Q: What does r²SCAN give for an O atom (bonded to 2 In and 1 Ga; to 1 In and 2 Ga without the defect; 2.09 Å from the defect) at an O vacancy (charge +2; the missing O was bonded to 1 In and 2 Ga; nearest metals In at 2.1 Å, Ga at 2.6 Å, Ga at 2.7 Å, Ga at 2.8 Å and Zn at 3.0 Å) in amorphous InGaZnO4 (a-InGaZnO4) (remark: not checked against measurements; a learned potential made the glass; includes a lasting rearrangement of the glass; without the cell's charged background, about 0.2 eV higher per unit of positive charge; with the core hole its sign may differ)?
A: The initial-state contribution to the O 1s binding energy shift from the average over O atoms in the defect-free film is 0.04 eV and the O 1s BE shift (initial state only, same atom, defective minus pristine) is -0.38 eV.